formula & space group & case & method & remark & result \\
\hline
Mo3VTe8 & Pmm2 & neutral V interstitial, 24-atom cell & rVV10 & - & density of states within about 0.4 eV of the Fermi energy 0.345 states/eV per atom; spin polarization ratio near the Fermi energy -13.66 %; total spin moment m$_s$ of the cell 0.791 μB; largest single-site spin moment (m$_{max}$) 0.508 μB \\
SrCaN$_4$ & C2 & - & PBEsol & - & density of states within about 0.4 eV of the Fermi energy 0.445 states/eV per atom; Voigt–Reuss–Hill shear modulus 35.38 GPa; VRH Young's modulus 90.80 GPa; ν$_H$ 0.283 \\
Ba$_2$WInO$_6$ & Fm$\bar{3}$m & - & r²SCAN+D3(BJ)-ATM & - & density of states within about 0.4 eV of the Fermi energy 0.588 states/eV per atom \\
Ag$_7$Cu & Fm$\bar{3}$m & - & optB88-vdW & - & density of states within about 0.4 eV of the Fermi energy 0.265 states/eV per atom \\
RhPtAg & P4/nmm & nickel-on-platinum substitution ($\mathrm{Ni_{Pt}}$), doped with 12.5% nickel & HSE06 & - & density of states within about 0.4 eV of the Fermi energy 0.580 states/eV per atom \\
Fe$_2$Al$_3$Si & Fd$\bar{3}$m & thallium-on-aluminum substitution ($\mathrm{Tl_{Al}}$), 1 of 12 replaced & LDA & - & density of states within about 0.4 eV of the Fermi energy 0.598 states/eV per atom \\
δ-AuSn & - & gallium-on-gold substitution ($\mathrm{Ga_{Au}}$), doped with 6.25% gallium & HSE06 & - & density of states within about 0.4 eV of the Fermi energy 0.326 states/eV per atom \\
Ta$_2$TiSi$_3$C$_6$ & P3m1 & neutral silicon vacancy defect ($\mathrm{Vac_{Si}}$) (site 1 of 3), supercell of 36 atoms & r²SCAN+D3(BJ) & - & density of states within about 0.4 eV of the Fermi energy 0.356 states/eV per atom \\
Pt$_4$S$_5$Te$_3$ & Pm & - & r²SCAN-L & - & density of states within about 0.4 eV of the Fermi energy 0.232 states/eV per atom \\
TiMoC$_2$ & R3m & silicon-on-carbon substitution ($\mathrm{Si_{C}}$) (site 2 of 2), doped with 12.5% silicon & vdW-DF-C09 & - & density of states within about 0.4 eV of the Fermi energy 0.186 states/eV per atom \\
La$_2$Co$_3$RuGe$_4$ & C222 & - & PBEsol & - & density of states within about 0.4 eV of the Fermi energy 0.680 states/eV per atom; spin polarization ratio near the Fermi energy 10.79 %; largest single-site spin moment (m$_{max}$) 0.525 μB \\
alpha-SnO & P4/nmm & - & r²SCAN+D3(BJ) & - & density of states within about 0.4 eV of the Fermi energy 0.039 states/eV per atom \\
LaY$_3$Te$_4$ & Cmmm & - & PBEsol & - & density of states within about 0.4 eV of the Fermi energy 0.611 states/eV per atom \\
Y5Bi4Te & I4/m & neutral Te-on-Y antisite (next to 4 Bi and 2 Te), 30-atom cell & r2SCAN & doubtful & density of states within about 0.4 eV of the Fermi energy 0.250 states/eV per atom \\
Mn$_6$CoPt & P4/mmm & neutral manganese vacancy defect ($\mathrm{Vac_{Mn}}$) (next to 2 Co, 8 Mn and 2 Pt), supercell of 32 atoms & PBEsol & doubtful: the cells may be in different spin or electronic states, so their differences needn't come from the stated change & density of states within about 0.4 eV of the Fermi energy 0.994 states/eV per atom; spin polarization ratio near the Fermi energy -5.92 %; total spin moment m$_s$ of the cell 10.44 μB; largest single-site spin moment (m$_{max}$) 2.392 μB \\
Mo$_5$CuAl$_2$ & P$\bar{4}$m2 & neutral copper vacancy defect ($\mathrm{Vac_{Cu}}$), supercell of 32 atoms & PBEsol & - & density of states within about 0.4 eV of the Fermi energy 0.638 states/eV per atom \\
Ta$_4$GaTe$_3$SeS$_4$ & R3m & - & r²SCAN+SOC & - & density of states within about 0.4 eV of the Fermi energy 0.427 states/eV per atom \\
Mg2In3MnS8 & R-3m & Ca substituting for Mg, 1 in 4 & r2SCAN & - & density of states within about 0.4 eV of the Fermi energy 0.122 states/eV per atom; spin polarization ratio near the Fermi energy 99.67 %; total spin moment m$_s$ of the cell 8 μB; largest single-site spin moment (m$_{max}$) 4.379 μB \\
Ni$_3$Au$_2$CuSn$_6$ & P$\bar{3}$1m & neutral gold interstitial ($\mathrm{Au_{i}}$), supercell of 36 atoms & r2SCAN & - & density of states within about 0.4 eV of the Fermi energy 0.394 states/eV per atom \\
Rh$_2$PtIn & I4/mmm & zinc-on-indium substitution ($\mathrm{Zn_{In}}$), 1 of 8 replaced & PBEsol & - & density of states within about 0.4 eV of the Fermi energy 1.075 states/eV per atom \\
anticotunnite Mg$_2$Si & - & - & OFR2 & - & density of states within about 0.4 eV of the Fermi energy 0.198 states/eV per atom \\
PdNi4AlP & P4/mmm & Cu substituting for Pd, 1 in 4 & LDA & - & density of states within about 0.4 eV of the Fermi energy 0.336 states/eV per atom \\
La3RhIn3Sn2 & P31m & - & PBEsol & - & density of states within about 0.4 eV of the Fermi energy 0.474 states/eV per atom \\
MgHfPtPd & F$\bar{4}$3m & neutral platinum on the magnesium site ($\mathrm{Pt_{Mg}}$), supercell of 32 atoms & HSE06 & - & density of states within about 0.4 eV of the Fermi energy 0.447 states/eV per atom \\
HfNb$_2$VO$_8$ & Cmmm & - & r²SCAN+rVV10 & - & density of states within about 0.4 eV of the Fermi energy 0.180 states/eV per atom; spin polarization ratio near the Fermi energy 88.83 %; largest single-site spin moment (m$_{max}$) 1.667 μB \\
InGaNSb & Pmn2$_1$ & silicon-on-nitrogen substitution ($\mathrm{Si_{N}}$), 1 of 8 replaced & HSE06 & - & density of states within about 0.4 eV of the Fermi energy 0.074 states/eV per atom \\
CsRb$_2$OsO$_4$ & I$\bar{4}$m2 & - & BEEF-vdW & - & density of states within about 0.4 eV of the Fermi energy 0.394 states/eV per atom; spin polarization ratio near the Fermi energy 81.91 %; largest single-site spin moment (m$_{max}$) 0.628 μB \\
Hf$_3$Zr$_3$FeBi$_2$ & P$\bar{6}$2m & tantalum-on-zirconium substitution ($\mathrm{Ta_{Zr}}$), doped with 16.7% tantalum & r2SCAN & - & density of states within about 0.4 eV of the Fermi energy 0.755 states/eV per atom \\
PdNiCuIn$_2$ & P3m1 & neutral nickel vacancy defect ($\mathrm{Vac_{Ni}}$), supercell of 30 atoms & HSE06 & - & density of states within about 0.4 eV of the Fermi energy 0.373 states/eV per atom \\
Sr2CuO2F2 & Fmmm & - & v2-sregTM & - & density of states within about 0.4 eV of the Fermi energy 0.111 states/eV per atom \\
BaBi$_3$ & Pm$\bar{3}$m & antimony-on-bismuth substitution ($\mathrm{Sb_{Bi}}$), 1 of 24 replaced & rev-vdW-DF2 & doubtful & density of states within about 0.4 eV of the Fermi energy 0.580 states/eV per atom \\
NbFeIrNi & Pmmm & - & BEEF-vdW & - & density of states within about 0.4 eV of the Fermi energy 0.618 states/eV per atom; spin polarization ratio near the Fermi energy -45.52 %; largest single-site spin moment (m$_{max}$) 1.947 μB \\